Computed values

When the (01-15) facet of rhombohedral Sr₄Te₃ [R-3m, No. 166] is calculated with r2SCAN+rVV10, the E_surf is 0.5 J m⁻². When monoclinic ordered Sr₀.₈Ca₀.₂O [C2/m, No. 12] is calculated with r2SCAN, the formation energy from the elements is -3.0 eV per atom.